Simulation summary

Calculations on TiCr2Mo3N6 (P-31m, no. 162) with GGA-PBE (remark: doubtful) yield an energy of mixing from CrMoN2 and TiMoN2 in the P-3m1 structure of -21.06 meV/atom.